First-principles data

ordered HfSe₀.₅S₂.₅ [Pm, No. 6] was studied in r2SCAN+rVV10, where its crystallographic density Dx equals 5.88 g/cm³, its energy relative to the most stable decomposition products equals 11 meV atom⁻¹ and its cohesion energy equals 5.29 eV atom⁻¹.
Within r²SCAN, the Li-Ir compound LiIr₃ [Imm2, No. 44] is found to have a crystallographic density Dx of 17.82 g/cm³, an energy relative to the most stable decomposition products of -43 meV atom⁻¹, a cohesion energy of 5.94 eV atom⁻¹ and a Fermi-level density of states of 0.66 per eV per atom.
the Ce-Mg-Rh compound CeMg₂Rh [Cmcm, No. 63] was studied in r²SCAN, where its crystallographic density Dx equals 5.42 g/cm³, its energy relative to the most stable decomposition products equals 14 meV atom⁻¹, its cohesion energy equals 3.65 eV atom⁻¹ and its Fermi-level density of states equals 0.95 per eV per atom.
ordered Mg₀.₅Zn₀.₅Te₀.₅S₀.₅ [R3m, No. 160] was studied in r2SCAN+rVV10, where its crystallographic density Dx equals 4.06 g/cm³, its energy relative to the most stable decomposition products equals 80 meV atom⁻¹ and its cohesion energy equals 3.31 eV atom⁻¹.
the magnesium mercury selenide MgHg₂Se₃ [Imm2, No. 44] was studied in r²SCAN, where its crystallographic density Dx equals 6.46 g/cm³, its energy relative to the most stable decomposition products equals 17 meV atom⁻¹ and its cohesion energy equals 2.35 eV atom⁻¹.
Within r2SCANh, the cadmium tungsten nitride CdWN₂ [P6₃mc, No. 186] is found to have a crystallographic density Dx of 11.36 g/cm³ and an energy relative to the most stable decomposition products of 166 meV atom⁻¹.
Within r2SCAN+rVV10, Zr₃O₃N₂ [Cmcm, No. 63] is found to have a crystallographic density Dx of 5.06 g/cm³, an energy relative to the most stable decomposition products of 101 meV atom⁻¹ and a cohesion energy of 7.38 eV atom⁻¹.
Within r2SCAN+rVV10, the barium copper phosphide Ba₂Cu₆P₅ [I4/mmm, No. 139] is found to have a crystallographic density Dx of 5.85 g/cm³, an energy relative to the most stable decomposition products of 33 meV atom⁻¹, a cohesion energy of 4.14 eV atom⁻¹ and a Fermi-level density of states of 0.44 per eV per atom.